| crystal | symmetry | case | theory | remark | result |
|---|---|---|---|---|---|
| BaFe2P2 | I4/mmm | (100) surface, 7.6 Å film | DFT (PBEsol) | doubtful | workfunction 3.92 eV |
| Mg2Zn3Cd3O8 | Pm | - | mBJ | - | calculated band gap Eg 2.25 eV |
| chromium(IV) oxide | - | (100) slab, thickness ≈ 9 Å | DFT (PBEsol) | - | workfunction 6.01 eV |
| Al₂NP(112̄0) slab | P3m1, No. 156 | 7.0 Å thick film | DFT-LDA | - | calculated Eg (direct) 1.569 eV |